Computed values

Q: What does SCAN give for CoCuMn2Sb2 in R3m, no. 160?
A: The net magnetization is 1.3 μB/atom.

Q: What does GGA-PBEsol give for LaMn3Si2 in P6/mmm, no. 191 (spins alternating (0001) planes)?
A: The net magnetization is 0.0 μB/atom.

Q: What does GGA-PBE give for Li3Cr2Zn3 in P4mm?
A: The net magnetization is 0.9 μB/atom.

Task: estimate the GGA-PBE result for As2Fe2K in I4/mmm, no. 139.
Answer: net magnetization 0.3 μB/atom

Q: What does LDA (VWN) give for W2VN3 in C2/m?
A: The net magnetization is 0.0 μB/atom.

Q: What does GGA-PBEsol give for VPd3Ni2SiGe2 in Pm (+2.4% biaxial strain in the (001) plane, other dimensions held)?
A: The net magnetization is 0.2 μB/atom.

Q: What does GGA-PBE give for Fe2MnNi7Pt2 in Pmmm, no. 47 (on the lattice of MnFe2Co2Ni7)?
A: The net magnetization is 1.2 μB/atom.

Task: estimate the GGA-PBE result for Al2La3O9Ti in P4/mmm, no. 123 (-1% uniaxial strain along [110]).
Answer: net magnetization 0.0 μB/atom